Simulation summary

r2SCAN meta-GGA predicts that MgBe2As2 (P-3m1) has a minimum Be–As interatomic distance of 2.30 Å and a minimum Mg–As interatomic distance of 2.76 Å.

r2SCAN meta-GGA gives Tb2Cu(SO4)2(OH)4 (P21/c) a minimum H–O interatomic distance of 0.97 Å, a minimum S–O interatomic distance of 1.45 Å, a minimum Cu–O interatomic distance of 1.95 Å and a minimum Tb–O interatomic distance of 2.34 Å.

r2SCAN meta-GGA predicts that Cu2(AsO4)Cl (P21/m) has a minimum As–O interatomic distance of 1.65 Å, a minimum Cu–O interatomic distance of 1.87 Å and a minimum Cu–Cl interatomic distance of 2.38 Å.

r²SCAN+U predicts that V2Si4O11 (P-1) has a minimum Si–O interatomic distance of 1.58 Å and a minimum V–O interatomic distance of 1.82 Å.

r²SCAN+U predicts that MnInO3 (P63cm) has a minimum Mn–O interatomic distance of 1.89 Å and a minimum In–O interatomic distance of 2.20 Å.

r²SCAN+rVV10 predicts that Au2SnS3 (Cmc21) has a minimum Au–S interatomic distance of 2.30 Å and a minimum Sn–S interatomic distance of 2.41 Å.

r2SCAN meta-GGA predicts that α-PbO2-type SnO2 (Pbcn) has a minimum Sn–O interatomic distance of 2.04 Å.

r2SCAN meta-GGA predicts that SrZnGe2O6 (C2/c) has a minimum Ge–O interatomic distance of 1.73 Å, a minimum Zn–O interatomic distance of 1.89 Å and a minimum Sr–O interatomic distance of 2.44 Å.

r²SCAN+U gives CoGe(BO3)2 (R-3) a minimum B–O interatomic distance of 1.38 Å, a minimum Ge–O interatomic distance of 1.90 Å and a minimum Co–O interatomic distance of 2.13 Å.

r2SCAN meta-GGA gives Na3NiH5 (Cmcm) a minimum Ni–H interatomic distance of 1.52 Å and a minimum Na–H interatomic distance of 2.23 Å.

r²SCAN+U predicts that V2MoO6 (P42/mnm) has a minimum V–O interatomic distance of 1.91 Å and a minimum Mo–O interatomic distance of 1.95 Å.

r²SCAN+rVV10 gives Y2TeS2 (Immm) a minimum Y–S interatomic distance of 2.71 Å and a minimum Y–Te interatomic distance of 3.06 Å.

r2SCAN meta-GGA gives AuIrSe2 (R-3m) a minimum Au–Se interatomic distance of 2.42 Å and a minimum Ir–Se interatomic distance of 2.49 Å.

r2SCAN meta-GGA gives LiNbF6 (R-3) a minimum Nb–F interatomic distance of 1.90 Å and a minimum Li–F interatomic distance of 2.01 Å.

r2SCAN meta-GGA predicts that BaBiO2Cl (Cmcm) has a minimum Bi–O interatomic distance of 2.19 Å, a minimum Ba–O interatomic distance of 2.66 Å and a minimum Ba–Cl interatomic distance of 3.31 Å.

r²SCAN+U predicts that WO2 (Fm-3m) has a minimum W–O interatomic distance of 2.15 Å.

r2SCAN meta-GGA gives InGaSiF6 (P3m1) a minimum Si–F interatomic distance of 1.69 Å, a minimum Ga–F interatomic distance of 2.50 Å and a minimum In–F interatomic distance of 2.74 Å.

r2SCAN meta-GGA predicts that Ho2CuGe4O12 (P-1) has a minimum Ge–O interatomic distance of 1.73 Å, a minimum Cu–O interatomic distance of 1.95 Å and a minimum Ho–O interatomic distance of 2.23 Å.

r2SCAN meta-GGA predicts that CuMo3S4 (P-1) has a minimum Cu–S interatomic distance of 2.29 Å and a minimum Mo–S interatomic distance of 2.40 Å.

r²SCAN+rVV10 gives Cs2CeI2Br4 (I4/mmm) a minimum Ce–Br interatomic distance of 2.77 Å, a minimum Ce–I interatomic distance of 3.01 Å and a minimum Cs–Br interatomic distance of 4.00 Å.

r2SCAN meta-GGA predicts that Sr3LaRhO6 (R-3c) has a minimum Rh–O interatomic distance of 2.10 Å, a minimum La–O interatomic distance of 2.41 Å and a minimum Sr–O interatomic distance of 2.60 Å.

r2SCAN meta-GGA gives Yb4Mg4Fe3H22 (P-43m) a minimum Fe–H interatomic distance of 1.57 Å, a minimum Mg–H interatomic distance of 1.85 Å and a minimum Yb–H interatomic distance of 2.32 Å.

r2SCAN meta-GGA gives Ag3NSeO3 (R3c) a minimum Se–O interatomic distance of 1.68 Å, a minimum N–Se interatomic distance of 1.73 Å and a minimum Ag–N interatomic distance of 2.15 Å.

r2SCAN meta-GGA predicts that CePt2 (Fd-3m) has a nearest-neighbour spacing d(Pt–Pt) of 2.74 Å and a minimum Ce–Pt interatomic distance of 3.22 Å.

r²SCAN+rVV10 gives Ga2Se3 (I41md) a minimum Ga–Se interatomic distance of 2.36 Å.

r²SCAN+rVV10 predicts that HgSnS (Cmcm) has a minimum Sn–S interatomic distance of 2.59 Å and a nearest-neighbour spacing d(Hg–Hg) of 2.93 Å.

r2SCAN meta-GGA gives NaAlW2O8 (C2/c) a minimum W–O interatomic distance of 1.74 Å, a minimum Al–O interatomic distance of 1.87 Å and a minimum Na–O interatomic distance of 2.37 Å.

r²SCAN+rVV10 gives Pm7AgCl12 (R-3) a minimum Pm–Cl interatomic distance of 2.82 Å and a minimum Ag–Pm interatomic distance of 2.89 Å.

r²SCAN+rVV10 predicts that K2NaAlAs2 (Ibam) has a minimum Al–As interatomic distance of 2.53 Å, a minimum Na–As interatomic distance of 2.92 Å and a minimum K–As interatomic distance of 3.34 Å.

r²SCAN+U gives K2BaMnV2O8 (P-3m1) a minimum V–O interatomic distance of 1.67 Å, a minimum Mn–O interatomic distance of 2.17 Å, a minimum K–O interatomic distance of 2.56 Å and a minimum Ba–O interatomic distance of 2.85 Å.

r2SCAN meta-GGA predicts that bütschliite K2Ca(CO3)2 has a minimum C–O interatomic distance of 1.29 Å, a minimum Ca–O interatomic distance of 2.31 Å and a minimum K–O interatomic distance of 2.82 Å.

r2SCAN meta-GGA gives Ba4IrO6 (R-3c) a minimum Ir–O interatomic distance of 2.08 Å and a minimum Ba–O interatomic distance of 2.61 Å.